Calculated properties

zinc-blende aluminum nitride (110) surface, t_film = 13.9 Å | DFT-LDA | electron affinity: 3.12 eV; vs lab value: AlN (phase not stated): electron affinity 1.9 eV (clean surface, approximate)
alpha-cristobalite silica (001) surface, t_film = 5.3 Å | GGA-PBE | electron affinity: 4.16 eV; vs lab value: SiO2 (amorphous): electron affinity 0.9 eV (300 K, approximate)
t-zirconia (100) surface, t_film = 12.7 Å | DFT-LDA | electron affinity: 2.68 eV; vs lab value: ZrO2 (phase not stated): electron affinity 2.07 eV
AlBN2 (11-20) surface [P3m1, No. 156], t_film = 7.1 Å | PW91 | electron affinity: 2.50 eV
ordered In0.5Ga0.5As (11-20) surface [P3m1, No. 156], t_film = 8.4 Å | PBE+D3(BJ) | electron affinity: 3.86 eV
ordered In0.5Al0.5As0.5Sb0.5 (110) surface [P2221, No. 17], t_film = 13.1 Å | GGA-PBE | electron affinity: 4.03 eV
AlGa2P2As (11-20) surface [P3m1, No. 156], t_film = 9.8 Å | RPBE | electron affinity: 4.22 eV
InGaAl2N4 [I-4], (100) surface, 11.5 Å film | DFT-LDA | electron affinity: 4.53 eV
TiGeO4 (001) surface [I41/a, No. 88], t_film = 10.2 Å | HSE | electron affinity: 4.18 eV
In5NAs4 (11-20) surface [R3m, No. 160], t_film = 6.3 Å | GGA-PBE | electron affinity: 4.39 eV
Sc2BiSbSe2Te4, sheet | HSE (remark: doubtful) | electron affinity: 4.40 eV
ordered SnPtS2Te0.5Se1.5, sheet | GGA-PBEsol (remark: doubtful) | electron affinity: 4.80 eV
Ge2N2O (010) surface [Cc, No. 9], t_film = 10.8 Å | HSE06@PBE | electron affinity: 4.29 eV
GaInBAs3 (11-20) surface [P3m1, No. 156], t_film = 5.9 Å | r²SCAN | electron affinity: 4.65 eV
ordered Sb2S1.5Te1.5 [Cm, No. 8], sheet, number of layers: 1 | HSE06@PBE (remark: doubtful) | electron affinity: 4.31 eV
ordered Hf0.5Zr0.5O2 (100) surface [I-4m2, No. 119], t_film = 6.0 Å | HSE06@PBE | electron affinity: 2.08 eV
ordered Mg0.25Cd0.75S0.5Te0.5 (11-20) surface [R3m, No. 160], t_film = 8.7 Å | GGA-PBE | electron affinity: 3.80 eV
B2 potassium chloride (110) surface [Pm-3m, No. 221], t_film = 13.6 Å | PBE+D4 | electron affinity: 1.33 eV; vs lab value: KCl (Fm-3m): electron affinity 0.413 eV
Bi3SbS6, sheet | DFT-LDA (remark: doubtful) | electron affinity: 5.48 eV
ordered In0.5Ga0.5S0.5Se0.5 [R3m, No. 160], sheet, 3L | r²SCAN+D3(BJ) (remark: doubtful) | electron affinity: 5.21 eV
ordered Mg0.6Zn0.4O (001) surface [Immm, No. 71], t_film = 15.0 Å | PBE+D3(BJ) | electron affinity: 2.91 eV
α-Ga2O3 [R-3c], (0001) surface, 9.0 Å film | r²SCAN | electron affinity: 3.53 eV; vs lab value: Ga2O3 (C2/m): electron affinity 4 eV
GeSi2 [C2/m], (010) surface, 7.8 Å film, hydrogen-capped | GGA-PBEsol | electron affinity: 3.54 eV
Al6P3Sb2As [C2], (100) surface, 12.3 Å film | GGA-PBE | electron affinity: 4.31 eV